Calculated properties

r2SCAN run on rutile-type calcium bromide, neutral Cu in an interstitial position (Cu_i), supercell of 24 atoms, under bromine-rich conditions finished: defect formation energy = 3.35 eV